Simulation summary

compound & space group & system & theory & remark & result \\
\hline
monoclinic ZrO$_2$ & P2$_1$/c & fluorine-fluorine pair (F$_{O}$–F$_{i}$), charge -1, spin 1/2, on the O site with 3 Zr at a mean 2.09 Å, about C1 symmetry, nucleus: O with 4 Zr at 2.13 to 2.30 Å, 2.3 Å from the atom with the most spin & r2SCAN on HSE06 geometries & - & nuclear quadrupole coupling constant of ¹⁷O -0.88 MHz; ∫(ρ↑ − ρ↓) dV over the atom's Voronoi cell 0.033 electrons \\
4H-SiC & - & substitutional sulfur on the silicon site, 4H polytype, charge -1, spin 1/2, on the quasi-cubic site of Si, about Cs symmetry, nucleus: Si with 4 C at 1.88 to 1.89 Å, 1.88 Å from the atom with the most spin, mean of 2 alike & DD-PBE0 on HSE06 geometries & the isotropic part lacks core polarization & ²⁹Si Fermi contact term 8.51 MHz; ²⁹Si dipolar hyperfine coupling T (A∥ = a$_{iso}$ + 2T) -1.07 MHz \\
monoclinic HfO$_2$ & - & niobium-strontium pair (Nb$_{Hf}$–Sr$_{Hf}$), charge -1 & r2SCAN & - & average Bader charge of 2 O atoms 3.2 Å from the defect center -1.34 e; QTAIM charge of a single O atom 3.4 Å away from the defect centre -1.32 e; QTAIM charge of a single O atom 3.6 Å away from the defect centre -1.34 e; QTAIM charge of a single Hf atom 3.7 Å away from the defect centre 2.62 e; QTAIM charge of a single O atom 3.8 Å away from the defect centre -1.33 e; QTAIM charge of a single O atom 4.0 Å away from the defect centre -1.35 e \\
AlRu & Pm-3m & rearranged configuration of N initially on the Al site & r2SCAN + defect scattering theory & not checked against measurements; a host atom left its site as it relaxed & residual resistivity per atomic percent in the dilute limit 15.7 μΩ cm per at.% \\
CH$_2$CH$_2$I/Ir(111) with 3.1 acac nm⁻² preadsorbed & - & 1.61 nm² cell, acac: acetylacetonate & RPBE//rev-vdW-DF2 & the same calculation in rev-vdW-DF2 missed its lab check on clean surfaces; the layer rearranges into a higher form than its reference, and a lower one may exist; an adsorbed state may be short-lived; the layer has a lower arrangement that the search missed; the search may have missed a lower arrangement of the layer & formation energy (gas-phase references: CH$_4$, HI, H$_2$) 3.07 eV \\
outward S diffusion at Rh(100) & - & 1.7 S atoms/nm², from its most stable site 2.15 to 4.3 Å deep to that on the surface & BEEF-vdW + harmonic transition-state theory on rescaled rev-vdW-DF2 geometries and vibrations & not checked against measurements; the saddle leads to a state with a displaced host atom & log₁₀ rate constant (s⁻¹) at 200 °C 11.0; log₁₀ rate constant (s⁻¹) at 300 °C 11.4; log₁₀ rate constant (s⁻¹) at 400 °C 11.6 \\
zinc-blende GaAs & F-43m & Be on Ga's site next to Si on Ga's site, in its lowest form at each charge & HSE06 & - & ΔE$_f$ (q = 0) at a hydrostatic volume change ΔV/V$_0$ = -1.5% -117 meV; ΔE$_f$ (q = 0) at a hydrostatic volume change ΔV/V$_0$ = +1.5% 111 meV; E$_f$(ε) − E$_f$(0) for charge state q = 0, biaxial strain ε = -2% in the (001) plane, most favorable orientation -184 meV; E$_f$(ε) − E$_f$(0) for charge state q = 0, biaxial strain ε = +2% in the (001) plane, most favorable orientation 168 meV; strain-induced shift in formation energy for the lowest-energy defect orientation, uniaxial stress along [110], -1% strain, q = 0 -44 meV; strain-induced shift in formation energy for the lowest-energy defect orientation, uniaxial stress along [110], +1% strain, q = 0 42 meV \\
In-Ga-O in the amorphous phase (In:Ga at. ratio 2:1) & - & O atom (bonded to 2 In and 1 Ga; 2.77 Å from the defect) at an O vacancy (charge +2; the missing O was bonded to 4 In; nearest metals In at 2.3 Å, In at 2.3 Å, In at 2.5 Å, In at 2.7 Å and Ga at 3.8 Å) & HSE06 on r2SCAN geometries & such values missed their lab check; a learned potential made the glass & nuclear quadrupole coupling constant C_Q of ¹⁷O 5.61 MHz \\
step N$_2$H$_4$* → NH$_2$NH* + H* on DMPD-precovered Ru(10-15) (1.2 DMPD/nm²) & - & 1.69 nm² cell, dmpd: 2,4-dimethylpentadienyl & harmonic transition-state theory on optB88-vdW//rev-vdW-DF2 & the same calculation in rev-vdW-DF2 missed its lab check on clean surfaces' barriers & log10 k$_{fwd}$ (s⁻¹) at 200 °C 9.0; log10 k$_{fwd}$ (s⁻¹) at 300 °C 9.7; log10 k$_{fwd}$ (s⁻¹) at 400 °C 10.3; log10 k$_b$ (s⁻¹ per site, unit coverages) at 300 °C 3.8 \\
ordered In$_{0.5}$Al$_{0.5}$P & P-4m2 & substitutional bismuth on the aluminum site, with the pure elements as reservoirs & r2SCAN with HSE06 band edges & not checked against measurements & formation energy ΔE$_f$ with the Fermi level at the center of the bandgap 2.96 eV; defect charge state q (E$_F$ at midgap) 0.00 e \\
amorphous InGaZnO_x (In/Ga/Zn molar ratio 1/1/2) & - & O atom (bonded to 3 Zn; 3.23 Å from the defect) at interstitial H (charge +1; as a hydroxyl; nearest metals Zn at 2.3 Å, Zn at 2.4 Å, Ga at 2.8 Å, Zn at 3.1 Å and Ga at 3.2 Å) & r2SCAN & not checked against measurements; a learned potential made the glass; without the cell's charged background, about 0.2 eV higher per unit of positive charge; with the core hole its sign may differ & initial-state contribution to the O 1s binding energy shift from the average over O atoms in the defect-free film -0.57 eV; initial-state ΔBE(O 1s) vs. the same atom without the defect 0.16 eV \\
P adsorbed on Si-terminated IrSi(011) & - & axes b < a < c, 1.3 P atoms/nm², most stable site & r2SCAN+rVV10 on rescaled rev-vdW-DF2 geometries & the same calculation in rev-vdW-DF2 missed its lab check on pure metals & phosphorus adsorption energy ΔE$_{ads}$ referenced to PH$_3$(g) − 3/2 H$_2$(g) (negative values are exothermic) -0.83 eV \\
(0001)-oriented α-Al$_2$O$_3$ with its surface hydroxylated to 15.3 bridging OH per nm² & - & intact adsorbed tBuCOOH, coverage 0.73 per nm² & r2SCAN on r2SCAN+rVV10 geometries & - & adsorbate-induced vacuum level shift relative to the adsorbate-free surface 0.10 eV \\
Ga-Zn-O in the amorphous phase (Ga:Zn at. ratio 1:5) & - & Zn atom (bonded to 5 O; 3.45 Å from the defect) at an O vacancy holding two H (charge 0; as two H on metals; the missing O was bonded to 1 Ga and 3 Zn; nearest metals Ga at 1.6 Å, Zn at 2.1 Å, Zn at 2.2 Å, Zn at 3.0 Å and Zn at 3.5 Å) & r2SCAN & not checked against measurements; a learned potential made the glass; includes a lasting rearrangement of the glass; with the core hole its sign may differ & initial-state contribution to the Zn 1s binding energy shift from the average over Zn atoms in the defect-free film -0.57 eV; initial-state ΔBE(Zn 1s) vs. the same atom without the defect -0.12 eV \\
InSb(110) surface without adsorbates & - & reaction PH2C(CH3)3(g) → PHC(CH3)3* + H* (dissociative adsorption; PHC(CH3)3 goes to the In atom and H to the Sb atom) at two bonded surface atoms (bare In and bare Sb), 1.80 nm² cell & RPBE//r2SCAN+rVV10 & not checked against measurements & E$_{ads}$ before reaction (negative = bound) -0.19 eV; reaction energy relative to the separated reactants 0.49 eV \\
amorphous In-Zn oxide (In:Zn = 2:1) & - & In atom (bonded to 5 O at 2.06 to 2.35 Å), defect-free, quenched sample 5 & r2SCAN with semicore states & such values missed their lab check, which had only other elements; a learned potential made the glass & ¹¹⁵In NQCC (C_Q) -226 MHz \\
clean (110) surface of tungsten & - & C atom (bonded to 3 C and Ru) of intact adsorbed (2,4-dimethylpentadienyl)(ethylcyclopentadienyl)ruthenium, coverage 0.88 per nm² & r2SCAN on r2SCAN+rVV10 geometries & partly dissociated, with a bond stretched by over 18% & ground-state q$_{Bader}$(C) -0.15 e \\
a-Al$_2$O$_3$ between two W(110) contacts (6.2 extra O/nm²) & - & Al atom (bonded to 4 O at 1.75 to 1.88 Å and 1 H at 1.80 Å; bonded to the added H; 2.8 Å into the amorphous Al2O3 from the electrode's outer plane) at H on O's site (1.5 Å into the amorphous Al2O3 from the electrode's outer plane) in a stack & PBEsol ΔSCF on r2SCAN geometries & atoms' shifts narrowly missed their lab check; one small model of the interface; the stack has a lower, rebuilt form; includes a wider rearrangement of the stack; atoms move off their sites; the oxide's binding energies are probably too high & Al 2p BE (vs. E$_F$, calibrated to one measured line) 74.74 eV \\
Ga-Zn-O in the amorphous phase (Ga:Zn at. ratio 1:1) & - & Ga atom (with a share of the trapped electrons; neighbours O at 1.82, 1.90 and 2.00 Å; nearest metal Zn at 2.39 Å; 1.39 Å from the defect) at an O vacancy (charge 0; the missing O was bonded to 2 Ga and 1 Zn; nearest metals Ga at 1.4 Å, Zn at 1.8 Å, Ga at 2.0 Å, Zn at 3.1 Å and Zn at 3.2 Å) & r2SCAN & not checked against measurements; a learned potential made the glass; with the core hole its sign may differ & initial-state contribution to the Ga 1s binding energy shift from the average over Ga atoms in the defect-free film -0.27 eV; initial-state ΔBE(Ga 1s) vs. the same atom without the defect 0.20 eV \\
H-covered Si(110) (one H on each first-layer Si) after incorporating 4.8 HF units per nm² of surface & - & recoil ejection of F from the surface, kick along the outward normal to the F atom, which has 1 F-Si bond to the surface and is outermost, 1.25 nm² cell at 0 K, one trajectory after a recoil of 8.576 eV & r2SCAN molecular dynamics & - & kinetic energy of the fluorine atom's motion normal to the surface at 6 fs into the trajectory 6.77 eV; kinetic energy of the fluorine atom's motion normal to the surface at 13.03 fs into the trajectory 4.60 eV; kinetic energy of the fluorine atom's motion normal to the surface at 20.03 fs into the trajectory 3.25 eV; kinetic energy of the fluorine atom's motion normal to the surface at 30.53 fs into the trajectory 2.22 eV; kinetic energy of the fluorine atom's motion normal to the surface at 41.03 fs into the trajectory 1.74 eV; kinetic energy of the fluorine atom's motion normal to the surface at 54.53 fs into the trajectory 1.43 eV \\
a shorted capacitor of polar (Pca21) Hf0.5Zr0.5O2 (001) between Ti-ended TiN(111) electrodes & - & 8 cation planes thick, ordered alloy, rock-salt TiN strained to fit the film, abrupt single-domain model, polarization counted from cubic fluorite, with W in place of all the outermost cations and 1 O added for each outermost cation at its top interface, polarized toward the top interface, at the interface that the polarization points toward & r2SCAN+rVV10 & not checked against measurements; the film reconstructed here & film–electrode spacing, measured from the outermost cations to the first electrode plane 2.77 Å; Δz$_{buckling}$ (first electrode layer) 0.38 Å; areal Bader charge density of the nearer half of the electrode 11.19 e/nm²; ⟨q$_{Bader}$⟩ of the film's outermost O atoms -1.21 e; largest outward offset of the film's O from its terminal cation layer 1.84 Å \\
one H atom on defective freestanding ML h-BN (single V_B) & - & - & rev-vdW-DF2 on r2SCAN+rVV10 geometries & r2SCAN+rVV10 missed the one such barrier measured; the top is no saddle, but the path's highest minimum; partly strain, at r2SCAN+rVV10's lattice constant & E$_{TS}$ for permeation (relative to the free atom) -5.09 eV; permeation transition-state energy relative to ½ H$_2$ -2.67 eV; TS energy for passing through the layer relative to the pristine-layer adatom -5.02 eV \\
AlTiN$_2$ & I4$_1$/amd & interstitial carbon (C$_{i}$) diffusion, at rest C takes a site of N and pushes that atom out, at the highest saddle for diffusion within the (001) plane, C next to 2 Al and 2 N and 4 Ti & r2SCAN & rough, from a coarse k-mesh & relaxation volume 13.2 Å^3 \\
the reaction CCCC(CF3)O* → CCCC(CF2)O* + F* on Al/Cu-terminated θ-CuAl2(101) & - & - & optB88-vdW//rev-vdW-DF2 & the same calculation in rev-vdW-DF2 missed its lab check; the surface itself rearranges & activation energy from the adsorbed reactant 0.36 eV \\